{"formula": "NH3* → NH2* + H* on Cp-precovered Ru(0001) (1.3 Cp/nm²)", "case": "surface cell area 1.59 nm²", "xc": "harmonic transition-state theory on optB88-vdW//rev-vdW-DF2", "remark": "the same calculation in rev-vdW-DF2 missed its lab check on clean surfaces' barriers", "decadic logarithm of the forward rate coefficient in s⁻¹ at 200 °C": 2.2, "decadic logarithm of the forward rate coefficient in s⁻¹ at 300 °C": 4.1, "decadic logarithm of the forward rate coefficient in s⁻¹ at 400 °C": 5.4, "base-10 logarithm of the per-site reverse rate constant in s⁻¹ at 300 °C and unit coverages": 1.7}
{"formula": "gaseous CrBr2", "case": "name: chromium dibromide", "xc": "ωB97X-D3(BJ)", "Cr–Br distance (center to ligand) [Å]": 2.319, "θ_Br-Cr-Br [°]": 146}
{"formula": "O vacancy filled by one H in amorphous In-Ga-Zn oxide, In:Ga:Zn atomic ratio 1:1:2", "case": "averaged over sites", "xc": "DD-PBE0", "remark": "a learned potential made the glass; not checked against measurements; some of its traps are shallow in r2SCAN, and may ionise in a larger cell", "(+/−) transition level below the conduction band [eV]": -0.15, "Ec − E(+1/-1), both charge states taken after any downhill hop [eV]": -0.30}
{"formula": "gas-phase ion-pair process e⁻ + B(SH)2 → B(SH)⁺ + SH⁻ + e⁻", "xc": "ωB97M-V//ωB97X-D3(BJ)", "remark": "not checked against measurements", "thermochemical reaction threshold ΔE(0 K) [eV]": 10.23}
{"formula": "amorphous In-Ga-Zn-O (In:Ga:Zn = 2:1:1)", "case": "In atom (bonded to 5 O and 1 H; to 6 O without the defect; 2.09 Å from the defect) at interstitial H (charge -1; as H on metal; nearest metals Zn at 1.6 Å, In at 2.1 Å, Ga at 2.7 Å, Zn at 2.8 Å and In at 3.2 Å)", "xc": "LAK on r2SCAN geometries", "remark": "such values missed their lab check, which had only other elements; a learned potential made the glass; usually not the lowest form at this charge; the sign means little, as η is near 1", "QCC C_Q for In-115 [MHz]": -207}
{"formula": "M-phase (P21/c) ZrO2 (001) film with 6 layers of metal ions and vacuum on both sides", "case": "each surface carrying 1 added NH3 per 27 Å²", "xc": "one-shot HSE06 on r2SCAN+rVV10 orbitals and geometries", "remark": "not checked against measurements; sensitive to the arrangement of H", "ionization potential change ΔI compared with the bare slab (bulk valence band top to vacuum level, both faces averaged) [eV]": -1.11}
{"formula": "heavily doped SiGe (F-43m) with 1.56% substitution of Si by In ([In] = 3.7×10²⁰ cm⁻³)", "case": "ordered alloy, neutral dopants in a periodic supercell, undoped r2SCAN lattice parameters, without SOC", "xc": "LAK on r2SCAN geometries", "remark": "not checked against measurements", "dopant-induced energy shift of the lowest-lying state split from the valence-band edge [eV]": -0.419, "spectral weight carried by the lowest component of the split valence band maximum [%]": 15, "ΔE on doping of the 2nd-lowest split VBM level [eV]": 0.132, "SW of the 2nd-lowest VBM sublevel [%]": 83}
{"formula": "amorphous Ga2O3", "case": "Ga atom (bonded to 4 O; 3.93 Å from the defect) at interstitial H (charge -1; as a hydroxyl; nearest metals Ga at 2.4 Å, Ga at 2.5 Å, Ga at 2.5 Å, Ga at 2.6 Å and Ga at 2.7 Å)", "xc": "DFT (r2SCAN)", "remark": "not checked against measurements; a learned potential made the glass; metals trap two of the electrons, and in HSE06 such forms are almost never as stable as charge +1; includes a lasting rearrangement of the glass; without the cell's charged background, about 0.2 eV higher per unit of positive charge; with the core hole its sign may differ", "initial-state Ga 1s core-level binding energy shift relative to the Ga average in the defect-free film [eV]": -0.23, "initial-state Ga 1s core-level shift (CLS) from the same atom's binding energy in the pristine structure [eV]": -0.18}
{"formula": "Si–Si bond rupture in aqueous medium with HF2⁻ as the etching species (silicon represented by the cluster Si(SiH3)F2–SiH3)", "case": "3 additional explicit water molecules, 1 M etchant, associative mechanism", "xc": "ωB97M-V/SMD//B3LYP-D4", "remark": "this method missed its lab check; in ωB97M-V/SMD it lies below a neighboring minimum, so is no barrier from that side; the vibrations don't confirm a saddle", "relative Gibbs energy of TS1 (Si-F formation, 25 °C, separated reactants taken as zero) [kJ/mol]": 12.3}
{"formula": "the reaction Rh(acac)(CO)2* + H* → Rh(CO)2* + Hacac* on Rh(111)", "case": "Hacac: acetylacetone (enol), acac: acetylacetonate", "xc": "harmonic transition-state theory on optB88-vdW//rev-vdW-DF2", "remark": "the same calculation in rev-vdW-DF2 missed its lab check on barriers; the saddle is only one stage's, and another may be higher; DFT didn't follow the whole path", "lg(kf/s⁻¹) at 200 °C, site-normalised, unit coverages": -1.5, "lg(kf/s⁻¹) at 300 °C, site-normalised, unit coverages": 1.1, "lg(kf/s⁻¹) at 400 °C, site-normalised, unit coverages": 3.0, "base-10 logarithm of the per-site reverse rate constant in s⁻¹ at 300 °C and unit coverages": 6.9}
{"formula": "surface decomposition of SiClN(CH3)2* to SiN(CH3)2* + Cl* on the Si termination of CoSi2(111)", "xc": "rev-vdW-DF2", "remark": "this method missed its lab check; no saddle was found on the path", "maximum energy along the proposed reaction path, relative to the adsorbed reactant [eV]": 0.70}
{"formula": "a-HfSiO4", "case": "reaction Hf-O + H2 → Hf-H + H-O of one molecule with one Hf-O bond, one bond chosen for a low-lying TS, d(Hf–O) = 2.1 Å, ∠Hf–O–Hf = 97° and 108° from this bond, 5 O on the attacked Hf, 3 Hf on the leaving O", "xc": "r2SCAN+rVV10", "remark": "this method missed its lab check on reaction energies; a learned potential made the glass; the search is unsure in glasses with a metal; the attacked bond doesn't fully break", "ΔE_rxn (vs. free molecule + empty glass, negative = favourable) [eV]": 0.90}
{"formula": "(111)-stacked superlattice of perovskite-structured SrTiO3 and BaTiO3", "case": "3 and 1 cation planes in turn, stress-free, space group Cm", "xc": "DD-PBE0 on r2SCAN+rVV10 geometries", "remark": "not checked against measurements", "computed Eg [eV]": 3.44}
{"formula": "amorphous In2O3", "case": "12 O atoms (those within 4 Å of the defect) at interstitial H (charge -1; as H on metal; nearest metals In at 1.9 Å, In at 2.0 Å, In at 2.9 Å, In at 3.1 Å and In at 3.1 Å)", "xc": "DFT (r2SCAN)", "remark": "not checked against measurements; a learned potential made the glass; usually not the lowest form at this charge; without the cell's charged background, about 0.2 eV higher per unit of positive charge", "mean initial-state chemical shift in O 1s binding energy with respect to the same sites in the defect-free host [eV]": -0.05}
{"formula": "amorphous In-Ga-Zn-O (In:Ga:Zn = 2:1:2)", "case": "O atom (bonded to 3 Zn at 1.93 to 1.97 Å), non-defective cell, melt-quench realization 4", "xc": "HSE06 on r2SCAN geometries", "remark": "such values missed their lab check; a learned potential made the glass", "¹⁷O quadrupolar coupling constant C_Q [MHz]": 3.93}
{"formula": "the reaction SiI* + H* → HI* + Si* on Si-terminated tetragonal WSi2(112)", "xc": "harmonic transition-state theory on RPBE//rev-vdW-DF2", "remark": "only an estimate, as no saddle converged", "lg(kf/s⁻¹) at 200 °C, site-normalised, unit coverages": -1.2, "lg(kf/s⁻¹) at 300 °C, site-normalised, unit coverages": 1.6, "lg(kf/s⁻¹) at 400 °C, site-normalised, unit coverages": 3.5, "base-10 logarithm of the per-site reverse rate constant in s⁻¹ at 300 °C and unit coverages": 11.7}
{"formula": "the sublimation 1/2 Ga2(C8H14BO)2(tBu)4(s) → GaBC16H32O(g) (C8H14BO has SMILES [O-]B1C2CCCC1CCC2)", "case": "molecular crystal, space group P1, 1 formula unit per primitive cell", "xc": "r2SCAN-D4//rev-vdW-DF2", "remark": "the same calculation in rev-vdW-DF2 missed its lab check on differences between like compounds", "magnitude of the static lattice energy (vibrations neglected) [kJ/mol]": 166.7, "heat of sublimation at 298 K (approximated as static energy − 2RT) [kJ/mol]": 161.8}
{"formula": "interstitial H near the Si3N4/Al0.25Ga0.75N interfaces on both polar faces", "case": "1.4 Å into the amorphous Si3N4 from interface 1, the metal face, (0001), of Al0.25Ga0.75N against Si3N4, bonded to 1 N at charge +1, bonded to 1 Si at charge -1", "xc": "hybrid DFT (HSE06)", "remark": "one site in one model; the H stays a proton, with its electrons on the stack's own atoms", "net magnetic moment (spin only) in charge state 0 [μB]": 1, "distance from the H atom to its nearest bonded neighbor, N, in the 0 charge state [Å]": 1.026, "intrinsic atomic orbital charge, H atom, q = 0 [e]": 0.31, "highest Hirshfeld atomic spin density, on Ga, q = 0 [μB]": 0.37}
{"formula": "a-InGaZnO4 (cooling rate 270 K/ps)", "case": "Ga atom (bonded to 4 O; 3.78 Å from the defect) at an O vacancy (charge +2; the missing O was bonded to 1 In, 1 Ga and 1 Zn; nearest metals Zn at 2.0 Å, In at 2.3 Å, Ga at 2.5 Å, Zn at 3.1 Å and In at 3.3 Å)", "xc": "HSE06 on r2SCAN geometries", "remark": "such values missed their lab check; a learned potential made the glass; the sign means little, as η is near 1", "nuclear quadrupole coupling constant C_Q of ⁷¹Ga [MHz]": -8.8}
{"formula": "amorphous In-Ga-Zn-O (In:Ga:Zn = 1:2:1)", "case": "Zn atom (neighbours O at 1.92, 1.94, 2.05 and 2.23 Å; nearest metal Zn at 2.90 Å; 2.14 Å from the defect) at an O vacancy (charge +1; the missing O was bonded to 1 In, 1 Ga and 1 Zn; nearest metals Ga at 1.9 Å, In at 2.1 Å, Zn at 2.1 Å, Zn at 3.4 Å and Ga at 3.5 Å)", "xc": "HSE06 on r2SCAN geometries", "remark": "a learned potential made the glass; this form is never the stable one in HSE06", "s-like net spin within the atom's PAW radius [electrons]": 0.006, "p component of the local spin magnetization in the PAW sphere [electrons]": 0.007, "on-site d spin population (PAW sphere) [electrons]": 0.004}
{"formula": "bare Pt(111)", "case": "C atom (in C9H9O3Ru; bonded to 2 H, C and Ru; C-C 1.44 Å, C-Ru 2.20 Å) of the adsorbed product of the step Ru(dmbd)(CO)3 → C9H9O3Ru* + H* (Ru(dmbd)(CO)3 dissociates at a C-H bond of one of the diene's methyls; dmbd = 2,3-dimethylbutadiene), coverage 0.94 per nm²", "xc": "PBEsol ΔSCF on r2SCAN+rVV10 geometries", "remark": "not checked against measurements; the program warned about the relaxation's electronic state; the product may have lower forms", "core-level C 1s binding-energy shift (relative to C bonded to 2 H, C and Ru in gaseous Ru(dmbd)(CO)3, after adding the adsorbate-free surface's work function) [eV]": -0.68}
{"formula": "free-standing (101) slab of polar orthorhombic (Pca21) HfO2 with 3 cation layers", "case": "polar along c, both faces bare and identified by their as-cleaved polarity", "xc": "r2SCAN+rVV10", "remark": "this method missed its lab check; the film left that phase as it relaxed, and what it became depends on the search", "interlayer relaxation between cation layers 1 and 2 relative to the bulk (numbered from the positive polar surface) [%]": -9.0, "interlayer relaxation between cation layers 2 and 3 relative to the bulk (numbered from the positive polar surface) [%]": -9.0}
{"formula": "the gas-phase silylation TiI4 + SiH4 → Ti(SiH3)I3 + HI", "xc": "ωB97X-D3(BJ)", "interatomic distance R(Ti-Si) of the newly created bond in the first product [Å]": 2.50, "Mayer bond order of the first product's new titanium–silicon bond": 0.95, "Hirshfeld partial charge on the Ti atom of the first product [e]": 0.18, "interatomic distance R(H-I) of the newly created bond in the second product [Å]": 1.61, "Mayer bond order (MBO) of the newly formed H–I bond in the second product": 0.99}
{"formula": "the gas-phase reaction Ge(NH2)(NMe2)3 → Ge(NH2)(NMe2)2 + NMe2", "xc": "PBE0-D3(BJ)", "R(Ge-N_LG) in the reactant, LG = leaving group [Å]": 1.829, "total Wiberg-Mayer bond order to the leaving ligand": 0.82, "relaxed force constant of the bond that breaks [N/m]": 316, "Bader fragment charge of the leaving ligand before dissociation [e]": -0.55, "electronic dissociation energy to unrelaxed fragments [kJ/mol]": 326}